Simulation summary

According to hybrid DFT (HSE06), YCrF6 (R-3) has a formation energy per atom of -3.71 eV per atom. At the DFT (r2SCAN) level, Ta2AlB (P63/mmc) shows a formation energy per atom of -0.52 eV per atom. According to DFT (PBEsol), MgYAu4 (F-43m) has a formation energy per atom of -0.53 eV per atom. According to DFT (PBEsol), MoPt8 (I4/mmm) has a formation energy per atom of -0.20 eV per atom.